Computed values

Calculations on a surface Hf atom (bonded to 6 O, and to Cl of the adsorbate; 3.5 Å below the adsorbate-free surface's top heavy atom) beside reacted Si2Cl6 (split into Cl5FSi2 (with F from the slab, on Hf) and Cl (on Hf)) on non-crystalline HfO2 carrying 6.7 fluorine atoms per nm² of surface (coverage 0.84 per nm²) with r2SCAN+rVV10 (remark: one small patch, and a learned potential made the glass; the surface is metastable, as it has a lower form; other products may be lower) yield a shortest bond length Hf-O of 2.04 Å, a longest bond length Hf-O of 2.37 Å and a bond length Hf-Cl (to the adsorbate) of 2.58 Å.